Simulation summary

compound & symmetry & case & method & remark & result & expt. \\
\hline
cubic niobium carbide & - & - & DFT-LDA & without LO-TO splitting & highest-frequency Γ mode without LO–TO splitting 552 cm-1 & zone-centre TO phonon 17 THz, or 567 cm⁻¹ (zone-centre optical mode, TO and LO not distinguished) \\
trigonal CeOTe & P3m1 & +1.6% biaxial strain in the (11-20) plane & GGA-PBE & doubtful & density of states within about 0.2 eV of the Fermi energy 0.732 states/eV per atom; spin polarization near E$_F$ 31.81 % & - \\